DFT results

Within MACE-MPA-0 (machine-learned potential), TiMnO₃-II (-0.8% (0001) biaxial strain) is found to have an energy relative to the unstrained cell of 1.512 meV/atom and a mean in-plane stress, positive in tension of -2.661 GPa.
UCd₂O₅ (C2/c) (+2% (001) biaxial strain) was studied in DFT-PBEsol, where its energy relative to the unstrained cell equals 3.479 meV/atom and its mean in-plane stress, positive in tension equals 2.006 GPa.
FePd2Se2 (Ibam) (-0.8% uniaxial strain along [010]) was studied in PET-OMat-S (machine-learned potential), where its energy relative to the unstrained cell equals 0.362 meV/atom and its uniaxial stress, positive in tension equals -0.902 GPa.
Ru3Co2 (I4/mmm) (-1.2% uniaxial strain along [001]) was studied in PET-OMat-S (machine-learned potential), where its energy relative to the unstrained cell equals 1.477 meV/atom and its uniaxial stress, positive in tension equals -3.190 GPa.
CoNiCu3 (Cm) (+5.4% shear strain between [001] and [010]) was studied in MACE-MPA-0 (machine-learned potential), where its energy relative to the unstrained cell equals 9.969 meV/atom and its shear stress equals 5.077 GPa.
ZrTi₂VC₄ (C2/m) (-3.6% equibiaxial strain in (001), other strain components zero) was studied in DFT-PBEsol, where its energy relative to the unstrained cell equals 61.77 meV/atom and its mean in-plane stress, positive in tension equals -28.75 GPa.
Within PET-OMAD-S+D3(BJ) (machine-learned potential), C₁₀H₁₀F₆ClN₂P (C2/m) (+1.5% shear, axes [100] and [010]) is found to have an energy relative to the unstrained cell of -0.012 meV/atom and a shear stress of 0.005 GPa.
Ag₁₂In₃Bi (Im3̄m) (-3.6% [001] uniaxial strain, lateral dimensions fixed) was studied in DFT-r2SCAN, where its energy relative to the unstrained cell equals 8.408 meV/atom and its uniaxial stress, positive in tension equals -3.902 GPa.
A15 V₃Pt (uniaxial strain ε = -1% along [111]) was studied in MEAM (force field), where its energy relative to the unstrained cell equals 0.520 meV/atom and its uniaxial stress, positive in tension equals -1.191 GPa.
Sr₂Pt₄AgSb₃ (P4̄m2) (uniaxial strain ε = -3% along [001]) was studied in OFR2, where its energy relative to the unstrained cell equals 3.518 meV/atom and its uniaxial stress, positive in tension equals -1.862 GPa.
Within BEEF-vdW, Sb₄S₃Se₂Te (P3m1) (+1.5% [11̄00] uniaxial strain, lateral dimensions fixed) is found to have an energy relative to the unstrained cell of 1.143 meV/atom and a uniaxial stress, positive in tension of 0.764 GPa.
Within SevenNet-0 (machine-learned potential), NiGe₄ (P3₁21) (+2% (0001) biaxial strain) is found to have an energy relative to the unstrained cell of 3.131 meV/atom and a mean in-plane stress, positive in tension of 1.452 GPa.